[PET-MAD-S 1.6 (machine-learned potential)] Sb3TeS2 (P-3m1, #164) (remark: doubtful: it includes the strain energy of another functional's geometry): formation enthalpy = -0.16 eV/atom
[r2SCAN] Nb2RuCo3 (R-3m, #166), (0001) in-plane biaxial strain of +1.5%: D(E) averaged from about 0.2 eV below to about 0.2 eV above EF = 1.464 states/eV per atom, ΔE vs. the undeformed cell = 7.390 meV atom⁻¹, direction-averaged in-plane stress σip (positive for tension) = 6.097 GPa